DFT results

r2SCAN on r2SCAN+rVV10 geometries run on uncovered (110) face of tungsten, surface W atom (bonded to H and 10 W, and to S of the adsorbate; 0.1 Å above the adsorbate-free surface's top heavy atom) beside reacted PhSH (split into C6H5S (on W) and H (on W)), adsorbate coverage of 0.88 per nm² (remark: other products may be lower) finished: Bader atomic charge q(W) in the electronic ground state = 0.28 e, W Bader charge (core-hole state, incl. hole charge) = -0.30 e